rSCAN gives monoclinic Ga₂Al₂Te₃S₃ [Cm, no. 8] (remark: doubtful: it includes the strain energy of another functional's geometry) a ΔH_mix relative to GaAlS₃ (Cmc21) and GaAlTe₃ (Cmc21) of 47.74 meV atom⁻¹.